We ran PET-OMAD-S (machine-learned potential) on Nb2AsP (Pmc2_1, No. 26) and found that its lowest zone-center optical phonon frequency (negative if imaginary) is 112.1 cm⁻¹.

When ZrTi2Ni3Si3 (P3m1) is calculated with HSE06 (remark: without LO-TO splitting), the highest-frequency Γ mode without LO–TO splitting is 363 cm⁻¹.